Calculated properties

When Ti3Fe4Ga in P4/mmm is calculated with MACE-MPA-0 (machine-learned potential) (remark: without LO-TO splitting), the ω_max(Γ) is 327 cm-1.
When WMo2SSe5 in No. 8 is calculated with PET-OMAD-S+D3(BJ) (machine-learned potential) (remark: without LO-TO splitting), the ω_max(Γ) is 397 cm-1.